DFT (r2SCAN) run on Co8N (space group Fm-3m), using the Mn8N cell parameters finished: density of states within about 0.2 eV of the Fermi level = 0.818 states/eV per atom, spin polarisation near the Fermi level = -70.25 %, largest spin moment on one atom = 2.107 μB
SCAN+rVV10 run on W7Nb (space group P4/mmm) (remark: doubtful) finished: density of states within about 0.2 eV of the Fermi level = 0.351 states/eV per atom